Calculated properties

crystal & symmetry & case & method & result \\
\hline
Li1 O3 Sb1 & Pnna & 121Sb Mössbauer effect & DFT (r2SCAN) & Sb Mössbauer isomer shift with respect to InSb 8.14 mm/s; Sb Mössbauer quadrupole coupling constant e²qQ 2.44 mm/s; V$_{zz}$(Sb) -5.56 ×10²¹ V/m²; Sb-site field-gradient asymmetry parameter 0.33 \\
Hf3 Ni2 Si3 & Cmcm & - & hybrid DFT (HSE06) & theoretical band-gap energy 0.00 eV \\
Rh7 Sb6 Yb4 & Im$\bar{3}$m & - & DFT (r2SCAN) & V$_{zz}$(Sb) 7.84 ×10²¹ V/m²; Sb-site field-gradient asymmetry parameter 0.00; absolute value of the nuclear quadrupole coupling constant of antimony 103 MHz; maximum antimony nuclear quadrupole resonance (NQR) frequency 30.9 MHz \\
La2 Se3 Sr1 & P$\bar{3}$m1 & - & hybrid DFT (HSE06) & theoretical band-gap energy 0.00 eV \\
Yb(CH3ON)2(HCO2)3 & C2 & - & DFT (r2SCAN) & band gap pressure coefficient 80.6 meV/GPa; theoretical bandgap volume deformation potential α$_V$ -3.09 eV; theoretical derivative of the smallest direct gap with respect to ln V -3.02 eV; inverse volume compressibility 38.3 GPa \\
Ba2 O2 Ru1 Se2 & C2/m & - & DFT (r2SCAN) & average volume per atom 22.2 Å3/atom \\
Mo1 V1 W1 & I4mm & - & DFT (r2SCAN) & 3d orbital population per V atom (occupied states) 3.9; V 3d-band center vs. E$_F$ (occupied states) -1.78 eV; 5d orbital population per W atom (occupied states) 4.9; W 5d-band center vs. E$_F$ (occupied states) -2.52 eV; 4d orbital population per Mo atom (occupied states) 5.3; Mo 4d-band center vs. E$_F$ (occupied states) -2.46 eV \\
Y2Zn3Ge & Pmm2 & - & DFT (r2SCAN) & 4d-projected local density of states at the Fermi level per eV per yttrium atom 1.05; 3d-projected local density of states at the Fermi level per eV per zinc atom 0.014; 4s-projected local density of states at the Fermi level per eV per germanium atom 0.009; 4p-projected local density of states at the Fermi level per eV per germanium atom 0.12 \\
Ag2 Mg2 O6 Se1 & C2/m & - & DFT (r2SCAN) & elastic modulus c$_{44}$ 9.0 GPa; elastic modulus c$_{55}$ 12.9 GPa; elastic modulus c$_{66}$ 75.3 GPa; elastic modulus c$_{15}$ 3.7 GPa; elastic modulus c$_{25}$ 5.7 GPa; elastic modulus c$_{35}$ 36.8 GPa \\
F5 In2 Sc1 & C2/c & - & r2SCAN + SOC & valence-band spin splitting 0.00 meV; coefficient α of the SOC-induced valence-band spin splitting 0.00 eV Å; CB spin splitting 0.00 meV; spin-splitting strength α in the conduction band 0.00 eV Å \\
Ga5 Ir1 Y1 & P4/mmm & - & DFT (r2SCAN) & ε$_1$ at 633 nm 0.80; absorptive part ε$_2$ of the complex permittivity for 633 nm light 22 \\
At6 Cs2 In1 Na1 & Fm$\bar{3}$m & - & r2SCAN+rVV10 & closest In–At contact distance 3.00 Å; closest Na–At contact distance 3.15 Å; closest Cs–At contact distance 4.35 Å \\